Computed values

[Boltzmann equation in r2SCAN+rVV10] IrSiS in No. 14, temperature: 300: r²SCAN+rVV10 κl,avg at room temperature = 33.6 W/m-K, minimum over directions of the lattice thermal conductivity κl at room temperature from r2SCAN Boltzmann transport = 29.75 W/m-K, κL anisotropy (max/min) at room temperature from the r²SCAN phonon BTE = 1.24, mean relative phonon linewidth at room temperature (BTE, r2SCAN) = 0.40 %, wave-like tunneling fraction of the lattice thermal conductivity at room temperature from the Boltzmann transport equation with r2SCAN = 0.00 %